[Hf(C2H5O2)(OH)3(H2O)] in water, octahedral, singlet, ligand bound by 1 alcohol O and 1 alcohol OH, protonated at coordinated alcohol O; ligand, in any protonation state: ethylene glycol by B3LYP-D4/C-PCM with 12 explicit outer waters => mean bond length from Hf to the ligand's alcohol O 2.114 Å, mean bond length from Hf to the ligand's alcohol OH 2.282 Å, mean bond length ⟨Hf–OH⟩ 2.033 Å, mean bond length ⟨Hf–Ow⟩ 2.310 Å, nHB donated to outer-shell waters 6, number of H-bonds accepted by the solute from the outer waters 6
aqueous [Hf(C4H3O6)(OH)2(H2O)]⁻ ion, octahedral, singlet, ligand bound by 1 alcohol O and 2 carboxyl O, protonated at alcohol O; ligand, in any protonation state: L-tartrate by B3LYP-D4/C-PCM with 12 explicit outer waters => mean bond length from Hf to the ligand's alcohol O 2.062 Å, average Hf–O(carboxyl) bond length 2.242 Å, mean bond length ⟨Hf–OH⟩ 2.014 Å, mean bond length ⟨Hf–Ow⟩ 2.199 Å, nHB donated to outer-shell waters 4, number of H-bonds accepted by the solute from the outer waters 8